Computed values

We ran r²SCAN+rVV10 on monoclinic germanium monophosphide and found that its density-of-states mass of the electrons is 0.79 mₑ, its electron mass in the lightest direction is 0.29 mₑ, its electron mass in the heaviest direction is 0.99 mₑ, its electrons' distance to the next band at their edge is 0.71 eV, its density-of-states mass of the holes is 0.91 mₑ and its hole mass in the lightest direction is 0.17 mₑ.

We ran DFT (r2SCAN) on ZnGeN2 (Pmc21) and found that its density-of-states mass of the electrons is 0.20 mₑ, its electron mass in the lightest direction is 0.19 mₑ, its electron mass in the heaviest direction is 0.22 mₑ, its electrons' distance to the next band at their edge is 2.13 eV, its density-of-states mass of the holes is 1.86 mₑ and its hole mass in the lightest direction is 0.36 mₑ.

We ran r²SCAN+rVV10 on TlCrSn2S6 (P-31m) and found that its density-of-states mass of the electrons is 1.75 mₑ, its electron mass in the lightest direction is 0.60 mₑ, its electron mass in the heaviest direction is 6.78 mₑ, its electrons' distance to the next band at their edge is 0.35 eV, its density-of-states mass of the holes is 1.25 mₑ and its hole mass in the lightest direction is 0.48 mₑ.

We ran r²SCAN+rVV10 on KCuAl2Te4 (Ama2) and found that its density-of-states mass of the electrons is 0.90 mₑ, its electron mass in the lightest direction is 0.50 mₑ, its electron mass in the heaviest direction is 1.59 mₑ, its electrons' distance to the next band at their edge is 0.94 eV, its density-of-states mass of the holes is 1.24 mₑ and its hole mass in the lightest direction is 0.19 mₑ.

When LiAl7Si2N10 (Pca2_1) is calculated with DFT (r2SCAN), the density-of-states mass of the electrons is 0.52 mₑ, the electron mass in the lightest direction is 0.34 mₑ, the electron mass in the heaviest direction is 10.24 mₑ, the electrons' distance to the next band at their edge is 0.40 eV, the density-of-states mass of the holes is 3.37 mₑ and the hole mass in the lightest direction is 1.07 mₑ.

When Cs2Au2P2S6 (C2/m) is calculated with r²SCAN+rVV10, the density-of-states mass of the electrons is 0.69 mₑ, the electron mass in the lightest direction is 0.23 mₑ, the electron mass in the heaviest direction is 3.23 mₑ, the electrons' distance to the next band at their edge is 0.71 eV, the density-of-states mass of the holes is 1.98 mₑ and the hole mass in the lightest direction is 1.14 mₑ.

When Ag2YBiS4 (R-3m) is calculated with DFT (r2SCAN), the density-of-states mass of the electrons is 0.281 mₑ, the electron mass in the lightest direction is 0.168 mₑ, the electron mass in the heaviest direction is 0.979 mₑ, the electrons' distance to the next band at their edge is 1.45 eV, the density-of-states mass of the holes is 4.594 mₑ and the hole mass in the lightest direction is 0.58 mₑ.

We ran r²SCAN+rVV10 on Rb2PbSnBr6 (Fm-3m) and found that its density-of-states mass of the electrons is 0.80 mₑ, its electron mass in the lightest direction is 0.25 mₑ, its electron mass in the heaviest direction is 0.25 mₑ, its electrons' distance to the next band at their edge is 0.00 eV, its density-of-states mass of the holes is 0.10 mₑ and its hole mass in the lightest direction is 0.11 mₑ.

We ran r²SCAN+rVV10 on delafossite silver iron oxide (R-3m) and found that its density-of-states mass of the electrons is 2.18 mₑ, its electron mass in the lightest direction is 0.63 mₑ, its electron mass in the heaviest direction is 4.76 mₑ, its electrons' distance to the next band at their edge is 0.42 eV, its density-of-states mass of the holes is 5.29 mₑ and its hole mass in the lightest direction is 1.62 mₑ.

When MgP4 (magnesium tetraphosphide) (P2_1/c) is calculated with DFT (r2SCAN), the density-of-states mass of the electrons is 0.84 mₑ, the electron mass in the lightest direction is 0.29 mₑ, the electron mass in the heaviest direction is 0.92 mₑ, the electrons' distance to the next band at their edge is 1.14 eV, the density-of-states mass of the holes is 0.54 mₑ and the hole mass in the lightest direction is 0.29 mₑ.

We ran DFT (r2SCAN) on calcium metagermanate perovskite (Pnma) and found that its density-of-states mass of the electrons is 0.51 mₑ, its electron mass in the lightest direction is 0.43 mₑ, its electron mass in the heaviest direction is 0.60 mₑ, its electrons' distance to the next band at their edge is 3.13 eV, its density-of-states mass of the holes is 3.88 mₑ and its hole mass in the lightest direction is 1.81 mₑ.

When KCu2NbS4 (Ama2) is calculated with r²SCAN+rVV10, the density-of-states mass of the electrons is 5.21 mₑ, the electron mass in the lightest direction is 1.47 mₑ, the electron mass in the heaviest direction is 27.28 mₑ, the electrons' distance to the next band at their edge is 0.34 eV, the density-of-states mass of the holes is 2.10 mₑ and the hole mass in the lightest direction is 0.68 mₑ.

We ran DFT (r2SCAN) on Li2BaSnS4 (I-42m) and found that its density-of-states mass of the electrons is 0.61 mₑ, its electron mass in the lightest direction is 0.57 mₑ, its electron mass in the heaviest direction is 0.67 mₑ, its electrons' distance to the next band at their edge is 1.69 eV, its density-of-states mass of the holes is 1.08 mₑ and its hole mass in the lightest direction is 0.92 mₑ.

When CaSbS2I (C2/m) is calculated with DFT (r2SCAN), the density-of-states mass of the electrons is 1.29 mₑ, the electron mass in the lightest direction is 0.19 mₑ, the electron mass in the heaviest direction is 4.31 mₑ, the electrons' distance to the next band at their edge is 1.05 eV, the density-of-states mass of the holes is 1.84 mₑ and the hole mass in the lightest direction is 0.72 mₑ.

When Sr4Ga5Al3O16 (P1) is calculated with DFT (r2SCAN), the density-of-states mass of the electrons is 0.41 mₑ, the electron mass in the lightest direction is 0.40 mₑ, the electron mass in the heaviest direction is 0.43 mₑ, the electrons' distance to the next band at their edge is 2.30 eV, the density-of-states mass of the holes is 11.82 mₑ and the hole mass in the lightest direction is 7.94 mₑ.

We ran DFT (r2SCAN) on ilmenite NaSbO3 (R-3) and found that its density-of-states mass of the electrons is 0.42 mₑ, its electron mass in the lightest direction is 0.37 mₑ, its electron mass in the heaviest direction is 0.57 mₑ, its electrons' distance to the next band at their edge is 3.31 eV, its density-of-states mass of the holes is 20.85 mₑ and its hole mass in the lightest direction is 9.17 mₑ.

When TeS7 (Cm) is calculated with DFT (r2SCAN), the density-of-states mass of the electrons is 1.92 mₑ, the electron mass in the lightest direction is 0.64 mₑ, the electron mass in the heaviest direction is 5.35 mₑ, the electrons' distance to the next band at their edge is 0.97 eV, the density-of-states mass of the holes is 8.52 mₑ and the hole mass in the lightest direction is 2.24 mₑ.

We ran r²SCAN+rVV10 on Zn2P2S6 (C2/m) and found that its density-of-states mass of the electrons is 0.37 mₑ, its electron mass in the lightest direction is 0.26 mₑ, its electron mass in the heaviest direction is 0.86 mₑ, its electrons' distance to the next band at their edge is 1.25 eV, its density-of-states mass of the holes is 1.69 mₑ and its hole mass in the lightest direction is 0.52 mₑ.

We ran DFT (r2SCAN) on Lu2InGa3O9 (P6_3cm) and found that its density-of-states mass of the electrons is 0.32 mₑ, its electron mass in the lightest direction is 0.32 mₑ, its electron mass in the heaviest direction is 0.32 mₑ, its electrons' distance to the next band at their edge is 1.69 eV, its density-of-states mass of the holes is 4.48 mₑ and its hole mass in the lightest direction is 3.22 mₑ.

In experiments on GaSe (P63/mmc), the electron mass is 0.5 m_e (hexagonal, in the basal plane) and the hole mass is 0.8 m_e (hexagonal, in the basal plane). When beta-GaSe (P63/mmc) is calculated with DFT (r2SCAN), the density-of-states mass of the electrons is 0.29 mₑ, the electron mass in the lightest direction is 0.23 mₑ, the electron mass in the heaviest direction is 0.25 mₑ, the electrons' distance to the next band at their edge is 0.96 eV, the density-of-states mass of the holes is 0.62 mₑ and the hole mass in the lightest direction is 0.14 mₑ.

We ran DFT (r2SCAN) on K2Ce(BO3)2 (R-3m) and found that its density-of-states mass of the electrons is 30.78 mₑ, its electrons' distance to the next band at their edge is 0.23 eV, its density-of-states mass of the holes is 3.01 mₑ, its hole mass in the lightest direction is 1.59 mₑ, its hole mass in the heaviest direction is 17.16 mₑ and its holes' distance to the next band at their edge is 0.45 eV.

When chalcopyrite AgGaSe2 (I-42d) is calculated with r²SCAN+D4, the density-of-states mass of the electrons is 0.11 mₑ, the electrons' least distance to the next band, among the states near their edge is 1.80 eV, the electron mass in the lightest direction is 0.10 mₑ, the electron mass in the heaviest direction is 0.12 mₑ, the electrons' distance to the next band at their edge is 1.88 eV and the density-of-states mass of the holes is 0.67 mₑ.

When CaMg3Te4 (R-3m) is calculated with r²SCAN+rVV10, the density-of-states mass of the electrons is 2.20 mₑ, the electron mass in the lightest direction is 0.56 mₑ, the electron mass in the heaviest direction is 2.36 mₑ, the electrons' distance to the next band at their edge is 1.12 eV, the density-of-states mass of the holes is 0.73 mₑ and the hole mass in the lightest direction is 0.23 mₑ.

When In4SiO4 (I4_1/a) is calculated with DFT (r2SCAN), the density-of-states mass of the electrons is 0.60 mₑ, the electron mass in the lightest direction is 0.38 mₑ, the electron mass in the heaviest direction is 0.39 mₑ, the electrons' distance to the next band at their edge is 0.68 eV, the density-of-states mass of the holes is 4.21 mₑ and the hole mass in the lightest direction is 0.67 mₑ.

When LuAsO4 (I41/a) is calculated with DFT (r2SCAN), the density-of-states mass of the electrons is 0.43 mₑ, the electron mass in the lightest direction is 0.43 mₑ, the electron mass in the heaviest direction is 0.48 mₑ, the electrons' distance to the next band at their edge is 2.13 eV, the density-of-states mass of the holes is 8.50 mₑ and the hole mass in the lightest direction is 2.53 mₑ.

We ran r²SCAN+rVV10 on GaOBr (Pca21) and found that its density-of-states mass of the electrons is 0.371 mₑ, its electron mass in the lightest direction is 0.345 mₑ, its electron mass in the heaviest direction is 0.405 mₑ, its electrons' distance to the next band at their edge is 2.94 eV, its density-of-states mass of the holes is 3.013 mₑ and its hole mass in the lightest direction is 1.07 mₑ.

When orthorhombic plumbous bromide is calculated with r²SCAN+rVV10, the density-of-states mass of the electrons is 0.98 mₑ, the electron mass in the lightest direction is 0.30 mₑ, the electron mass in the heaviest direction is 2.03 mₑ, the electrons' distance to the next band at their edge is 0.66 eV, the density-of-states mass of the holes is 1.61 mₑ and the hole mass in the lightest direction is 0.90 mₑ.

We ran r²SCAN+rVV10 on Si7AsH7 (Pm) and found that its density-of-states mass of the electrons is 1.35 mₑ, its electron mass in the lightest direction is 0.19 mₑ, its electron mass in the heaviest direction is 1.57 mₑ, its electrons' distance to the next band at their edge is 0.71 eV, its density-of-states mass of the holes is 1.24 mₑ and its hole mass in the lightest direction is 0.27 mₑ.

We ran r²SCAN+rVV10 on hexagonal antiperovskite Ba3SbN and found that its density-of-states mass of the electrons is 0.75 mₑ, its electron mass in the lightest direction is 0.31 mₑ, its electron mass in the heaviest direction is 1.36 mₑ, its electrons' distance to the next band at their edge is 0.00 eV, its density-of-states mass of the holes is 0.33 mₑ and its hole mass in the lightest direction is 0.19 mₑ.

We ran DFT (r2SCAN) on Li9Ag3Sb4 (P-43m) and found that its density-of-states mass of the electrons is 1.39 mₑ, its electron mass in the lightest direction is 0.61 mₑ, its electron mass in the heaviest direction is 0.61 mₑ, its electrons' distance to the next band at their edge is 0.07 eV, its density-of-states mass of the holes is 1.96 mₑ and its hole mass in the lightest direction is 0.29 mₑ.

When BeGa2O4 (I-42d) is calculated with DFT (r2SCAN), the density-of-states mass of the electrons is 0.34 mₑ, the electron mass in the lightest direction is 0.33 mₑ, the electron mass in the heaviest direction is 0.37 mₑ, the electrons' distance to the next band at their edge is 3.01 eV, the density-of-states mass of the holes is 26.11 mₑ and the hole mass in the lightest direction is 4.68 mₑ.

When pyrochlore lutetium digermanate is calculated with DFT (r2SCAN), the density-of-states mass of the electrons is 0.33 mₑ, the electron mass in the lightest direction is 0.34 mₑ, the electron mass in the heaviest direction is 0.34 mₑ, the electrons' distance to the next band at their edge is 1.63 eV, the density-of-states mass of the holes is 9.32 mₑ and the hole mass in the lightest direction is 2.24 mₑ.